DFT results

At the optB86b-vdW level, HfZrSi2O8 (I-4m2) (+1% [001] uniaxial strain) shows a computed band gap of 4.7 eV.

At the rev-vdW-DF2 level, ZrPdTe4 (P2/m) shows a volume of 28 Å³ per atom.

According to PET-OMat-S (machine-learned potential), GeSi6C (Cm) has a formation energy of 0.1 eV per atom.

At the optB88-vdW level, NiAs-type nickel bismuthide (-1% [0001] uniaxial strain) shows a density of states within about 0.2 eV of the Fermi level of 0.670 states/eV per atom, a mean Fermi velocity of 6.101 10⁵ m/s, an energy relative to the unstrained cell of 0.414 meV/atom and a uniaxial stress, positive in tension of -0.718 GPa.

According to DFT-PBE, CoPd3B2 (Fmm2) has a formation energy of 0.0 eV per atom.

According to PET-MAD-S 1.6 (machine-learned potential), PbBaZr2O6 (P4/mmm) (-2% [100] uniaxial strain) has a volume of 14 Å³ per atom.

According to DFT-PBEsol, calcium dicarbide (I4/mmm) has a static dielectric constant of 10.

At the MACE-MPA-0 (machine-learned potential) level, a sheet of Ti2S3Se shows a formation energy of -1.2 eV per atom.

According to DFT-PBEsol, Mg2SeTe (R3m) has a volume of 30 Å³ per atom.

According to AM05, Rh2AuAg (P2/m) has a computed band gap of 0.0 eV.

According to DFT-PBEsol, Sr3HfTiO7 (I4mm) (+1.2% biaxial strain in the (001) plane) has a computed smallest direct gap of 2.087 eV.

At the DFT (LDA) level, TiSi2C3 (P3m1) (-1.5% (0001) biaxial strain) (remark: doubtful) shows a hole mass (harmonic mean over directions) of 0.730 m_e.

According to DFT-r2SCAN, Pt2Cu3Al5 (P4/mmm) has a lowest optical phonon at the zone centre (negative if imaginary) of 60.55 cm⁻¹.

At the DFT-PBE level, Mg2Zn5S6Se (R3m) shows a formation energy of -0.9 eV per atom.

According to MACE-MPA-0 (machine-learned potential), Ce2CoAgIn (Pmc21) (under biaxial strain of +2% in the (100) plane, other dimensions fixed) has an energy relative to the unstrained cell of 7.590 meV/atom and a mean in-plane stress, positive in tension of 2.506 GPa.

At the DFT-PBEsol level, RhCoPt2 (C2/m) (-2% [001] uniaxial strain) shows a density of states within about 0.2 eV of the Fermi level of 1.430 states/eV per atom, a mean Fermi velocity of 3.021 10⁵ m/s, a spin polarisation near the Fermi level of -11.82 %, a largest spin moment on one atom of 1.955 μB, an energy relative to the unstrained cell of 5.861 meV/atom and a uniaxial stress, positive in tension of -6.958 GPa.

At the DFT-PBE level, Zr3MnFe8 (R3m) shows a formation energy of -0.2 eV per atom.

According to MACE-MPA-0 (machine-learned potential), HfZrSe4 (I-4m2) (remark: without LO-TO splitting) has a highest zone-center phonon frequency of 147 cm⁻¹.

At the PBE+D3(BJ) level, Al3B5As8 (P3m1) shows a formation energy of 0.2 eV per atom.

At the PBE+D3(BJ) level, Bi2Te2Se (R3m) (+1.6% [1-100] uniaxial strain) shows a lattice constant a of 4.356 Å, a lattice constant c of 29.32 Å, a density of 7.854 g/cm³, a mean distance to the nearest neighbour of 3.025 Å, a shortest distance from Bi to its first shell of neighbours of 2.909 Å and a longest distance from Bi to its first shell of neighbours of 3.273 Å. Measurements on unstrained Bi2Te2Se (kawazulite, R-3m) find a density of 8.08 g/cm³ (calculated from X-ray cell).

At the DFT (LDA) level, lutetium monoselenide (P63mc) shows a density of states at the Fermi level of 1.416 states/eV per atom, a mean Fermi velocity of 2.550 10⁵ m/s and an energy relative to the rocksalt structure of 577.0 meV/atom.

At the DFT-PBEsol level, RuCoNiSi6 (P3m1) (-1% [1-100] uniaxial strain) shows a lattice constant a of 3.798 Å, a lattice constant c of 9.541 Å, a density of 5.357 g/cm³, a mean distance to the nearest neighbour of 2.310 Å, a shortest distance from Co to its first shell of neighbours of 2.257 Å and a longest distance from Co to its first shell of neighbours of 2.343 Å.

According to DFT (LDA), Al2InGaO6 (P-3m1) (uniaxial ε_[0001] = +2.25%, ε⊥ = 0) has a mean electron effective mass of 0.29 electron masses.

According to PBE+D3(BJ), Mo2S3Te (P3m1) (+0.75% uniaxial strain along [0001]) has a lowest optical phonon at the zone centre (negative if imaginary) of 32.90 cm⁻¹.